Calculated properties

- Mn1 Pt2 Sc1(100) slab [I4/mmm, No. 139], slab thickness = 4.1 Å: vdW-DF (remark: doubtful: it includes the strain energy of another functional's geometry) surface energy per unit area 1.5 J m-2
- Ru1 Ta5(010) slab [Cmmm, No. 65], slab thickness = 13.7 Å: vdW-DF2 (remark: doubtful: it includes the strain energy of another functional's geometry) surface energy per unit area 2.2 J m-2
- ScZrSnC [P63mc], (11-20) surface, 5.0 Å film: GAM (remark: doubtful: it includes the strain energy of another functional's geometry) surface energy per unit area 1.8 J m-2
- kotulskite (palladium monotelluride) [P6$_{3}$/mmc, No. 194], (10$\bar{1}$0) face, slab thickness = 14.4 Å: rev-vdW-DF2 surface energy per unit area 0.7 J m-2
- VMo2 [P21/m], (001) surface, 14.9 Å film: DFT (r2SCAN) surface energy per unit area 3.0 J m-2
- Cd3 Mg2 S3 Se2(11$\bar{2}$0) slab [R3m, No. 160], slab thickness = 8.3 Å: DFT-PBEsol surface energy per unit area 0.4 J m-2
- Ag1 Au4 Mn1(101) slab [P4/mmm, No. 123], slab thickness = 9.4 Å: MACE-MPA-0 (machine-learned potential) (remark: not the ground state) surface energy per unit area 1.0 J m-2
- Ba1 In6 Pt4(001) slab [I$\bar{4}$2m, No. 121], slab thickness = 14.9 Å: hybrid DFT (HSE06) (remark: doubtful: it includes the strain energy of another functional's geometry) surface energy per unit area 1.1 J m-2
- ZrVGe [I4/mmm], (001) surface, 7.2 Å film: mBEEF (remark: doubtful: it includes the strain energy of another functional's geometry) surface energy per unit area 1.6 J m-2
- manganese diantimonide(111) slab [Pa$\bar{3}$, No. 205], slab thickness = 11.2 Å: CHGNet 0.3.0 (machine-learned potential) surface energy per unit area 0.4 J m-2
- Al2 Ni1 Ta1(110) slab [P4/mmm, No. 123], slab thickness = 8.0 Å: SevenNet-l3i5 (machine-learned potential) surface energy per unit area 1.8 J m-2
- Be1 Te2 Zn1(11$\bar{2}$0) slab [P3m1, No. 156], slab thickness = 6.2 Å: PBEsol+D3(BJ) (remark: doubtful: it includes the strain energy of another functional's geometry) surface energy per unit area 0.6 J m-2
- L21 ScPt$_{2}$In(110) slab, slab thickness = 6.9 Å: BLYP (remark: doubtful: it includes the strain energy of another functional's geometry) surface energy per unit area 0.7 J m-2
- Co3 Ni2 Pd1(11$\bar{2}$0) slab [P3m1, No. 156], slab thickness = 6.3 Å: SOGGA (remark: doubtful: it includes the strain energy of another functional's geometry) surface energy per unit area 2.5 J m-2
- potassium calcium bromide(0001) slab [R$\bar{3}$, No. 148], slab thickness = 14.3 Å: WC (remark: doubtful: it includes the strain energy of another functional's geometry) surface energy per unit area 0.1 J m-2
- Nb3Rh7 [C2/m], (100) surface, 13.7 Å film: OFR2 (remark: doubtful: it includes the strain energy of another functional's geometry) surface energy per unit area 2.5 J m-2